Calculated properties

crystal & space group & case & functional & remark & result \\
\hline
wurtzite magnesium telluride & P6$_{3}$mc & Sb$_{Te}$ defect & r²SCAN+rVV10 with HSE06 band edges & - & 300 K emission peak width (FWHM) for capture of a CBM electron by the 0 charge state 0.35 eV \\
orthorhombic Cu$_{2}$SiS$_{3}$ & Cmc2$_{1}$ & S$_{i}$ defect & r²SCAN with HSE06 band edges & further charges may be stable & luminescence band width at room temperature for capture of a hole by the defect with charge -2 0.24 eV \\